DFT results

C14 CaMg2, species: O2; r2SCAN; −ΔE_rxn for O2 uptake: 12.09 eV per molecule; first-step O2 uptake by mass: 18.0 %